First-principles data

We ran ωB97X-D3(BJ) on gaseous N2H2 (name: diazene) and found that its charge on each NH unit by Hirshfeld partitioning is 0.00 e.